With HISS, we obtain for SrTiP2O8 (space group C2/m, no. 12) (lattice parameters set to SrHfP2O8 values) a calculated band gap of 4.96 eV. Experimentally, unstrained SrTiP2O8 (phase not stated) has an optical gap of 3.6 eV (UV absorption edge, UV-Vis absorption).
With SCAN, we obtain for MnCoNiTl (space group F-43m, no. 216) (lattice parameters set to MnCoNiSn values) a magnetic moment of 1.37 μ_B/atom.
With HSE06, we obtain for YAuAg (space group Cmcm, no. 63) a calculated band gap of 0.00 eV.
With AM05, we obtain for hexagonal Pd2Ge (space group P-62m) a density of electronic states g(E) within roughly 0.2 eV on either side of the Fermi level of 0.249 states/eV per atom.
With PBEsol, we obtain for AgAuSn4Bi6 (space group P1, no. 1) a V/N of 36.5 Å³ per atom.
Calculations on MoCoPt2 (space group Cmcm) with SevenNet-0 (machine-learned potential) yield a bulk modulus K of 228 GPa.
Calculations on Ba2TiSnS6 (space group R-3, no. 148) with r2SCAN (remark: doubtful: the cell and its end members may not have kept one structure) yield an excess enthalpy over a mechanical mixture of R-3c BaSnS3 and R-3c BaTiS3 of 24.35 meV/atom.
Calculations on AuAlSeS (space group P-1, no. 2) with r2SCAN yield a direction-averaged hole mass mh (harmonic mean) of 0.418 m0, a highest Γ-point phonon frequency of the simulation cell of 415.6 cm-1 and an excess enthalpy over a mechanical mixture of C2/c AuAlS2 and C2/c AuAlSe2 of 16.58 meV/atom.
Calculations on ordered RbI0.5Cl0.5 (space group Amm2, no. 38) with HSE06 yield a calculated band gap of 4.87 eV.
Calculations on K2CaCdBiSb (space group I212121, no. 24) with PBE0 yield a V/N of 35.8 Å³ per atom.
With HSE06+D3, we obtain for Zr3SeS5 (space group R3) (-1% biaxial strain in the (0001) plane) a calculated smallest direct gap of 2.068 eV, an E_strain of 2.455 meV/atom and an average of the two in-plane principal stresses (tension taken as positive) of -1.603 GPa.
With WC, we obtain for Ba2SeH2 (space group I4/mmm, no. 139) (biaxial ε∥ = -1%, (100) plane) a V/N of 23.0 Å³ per atom.
Calculations on TiAl2 (space group P6222, no. 180) with rSCAN yield a density of electronic states g(E) within roughly 0.2 eV on either side of the Fermi level of 1.162 states/eV per atom.
With r2SCAN+SOC, we obtain for Au3AgBi2 (space group I4/mmm, no. 139) a ΔEf of 0.15 eV/atom.
Calculations on CdMg3S4 (space group Pmm2) with PBEsol yield a calculated smallest direct gap of 2.518 eV.
Calculations on N4I3BrCl4 (space group P-1, no. 2) with r2SCAN+D3(BJ) yield a V/N of 30.8 Å³ per atom.